Calculated properties

Calculations on BeZnS2 [I-42d] with DFT-PBEsol yield an elastic constant C13 of 66.68 GPa, an elastic constant C33 of 125.3 GPa, an elastic constant C44 of 62.25 GPa, a Poisson's ratio (Hill average) of 0.271, a longitudinal speed of sound in a polycrystal of 6.598 km/s and a transverse speed of sound in a polycrystal of 3.698 km/s. With DFT-PBEsol, we obtain for Y2NO [R-3m] an elastic constant C13 of 101.4 GPa, an elastic constant C33 of 284.7 GPa, an elastic constant C44 of 122.1 GPa, a Poisson's ratio (Hill average) of 0.224, a longitudinal speed of sound in a polycrystal of 7.141 km/s and a transverse speed of sound in a polycrystal of 4.258 km/s. Calculations on SnSi6C7 [R3] with DFT-PBEsol yield an elastic constant C13 of 63.42 GPa, an elastic constant C33 of 498.6 GPa, an elastic constant C44 of 146.9 GPa, a Poisson's ratio (Hill average) of 0.184 and a Vickers hardness (empirical estimate) of 25.08 GPa. Calculations on IrPt4Ni7 [P-3m1] with DFT-PBEsol yield an elastic constant C13 of 151.3 GPa, an elastic constant C33 of 414.9 GPa, an elastic constant C44 of 99.15 GPa, a largest spin moment on one atom of 0.768 μB and a Poisson's ratio (Hill average) of 0.304.